Calculated properties

PBEsol gives randomly distributed substitutional Mo on W sites in CW (space group P-6m2) (2.9 defects per 100 lattice sites, i.e. 6% of the W sublattice) a closest Mo···Mo contact of 4.05 angstrom, a closest Mo···W contact of 2.82 angstrom, a closest Mo···C contact of 2.19 angstrom, a closest W···W contact of 2.82 angstrom, a closest W···C contact of 2.18 angstrom and a closest C···C contact of 2.82 angstrom.
PBEsol predicts that randomly distributed substitutional Mo on Al sites in Al2Cu (space group I4/mcm) (11.9 defects per 100 lattice sites, i.e. 18% of the Al sublattice) (remark: a cell changed shape, which a film might not allow) has a closest Mo···Mo contact of 2.27 angstrom, a closest Mo···Cu contact of 2.53 angstrom, a closest Mo···Al contact of 2.50 angstrom, a closest Cu···Cu contact of 2.32 angstrom, a closest Cu···Al contact of 2.36 angstrom and a closest Al···Al contact of 2.56 angstrom.